α-cristobalite SiO2(101) surface with 4.9 single silanol groups/nm², reaction O-InMe2* + glycol → O-InMe(OCH2CH2OH)* + CH4 (co-reactant's ligand exchange; following O-H* + InMe3 → O-InMe2* + CH4; the grafted In is bonded to one O and one OH of the surface), 1.63 nm² cell
functional: rev-vdW-DF2//r2SCAN+rVV10
remark: not checked against measurements; includes a rearrangement of the surface
adsorption energy before reaction (negative if bound): -1.11 eV

Si(100)-(2×1), with one I on each dimer atom, etch step (*Si)2(*SiI)SiI + H2O(g) → (*Si)2SiI(OH) + *SiHI (H2O breaking the Si-Si dimer bond), 1.18 nm² cell
functional: HSE06-D3(BJ)//r2SCAN+rVV10 with a ωB97M-V cluster correction
remark: not checked against measurements; includes the strain of a crowded layer
adsorption energy before reaction (negative if bound): -0.17 eV
reaction energy (from the separated reactants to the product): 0.55 eV